DFT results

Formula  Case  Theory  Remark  E$_{form}$ from 0.625 perovskite-type SrTiO$_{3}$ and 0.375 perovskite-type SrHfO$_{3}$ [meV per formula unit]
perovskite SrTiO3 with 3 Hf for Ti in 8 formula units  one quasi-random cell, stress-free  r²SCAN+rVV10  not checked against measurements  66.1